Simulation summary

NbOCl3 (P-421m, #113), +1.2% [100] uniaxial strain | r2SCAN+D3(BJ) (remark: doubtful) | hole effective mass mh* harmonically averaged over directions: 2.903 mₑ